Calculated properties

Crystal; Case; Functional; Remark; Quadrupole coupling C_Q of ¹⁷O [MHz]
amorphous InGaZnO4 of low density (4.75 g/cm³); "O atom (bonded to 1 In, 1 Ga and 1 Zn; 2.86 Å from the defect) at interstitial H (charge +1; as a hydroxyl; nearest metals Ga at 2.4 Å, In at 2.7 Å, Zn at 2.9 Å, In at 2.9 Å and Zn at 3.2 Å)"; LAK on r2SCAN geometries; "such values missed their lab check; a learned potential made the glass"; 4.73